compound & symmetry & system & theory & remark & activation energy for Ta-vacancy-mediated diffusion at equilibrium under Ta-rich conditions, referenced to the most stable site [eV] & N-rich equilibrium activation enthalpy of diffusion via V_Ta, with its most stable site as the zero of energy [eV] \\
\hline
hexagonal NTa & P-62m & Li impurity, chemical potentials bounded by the elemental phases or spontaneous vacancy formation, competing compounds not considered & r²SCAN & this method missed its lab check; may not be converged with the cell's size; this route is in doubt & 7.42 & 4.72 \\
trigonal NTa2 & P-31m & Zn impurity, chemical potentials bounded by the elemental phases or spontaneous vacancy formation, competing compounds not considered & optB86b-vdW on r2SCAN geometries & the same calculation in r2SCAN missed its lab check & 5.97 & 4.42 \\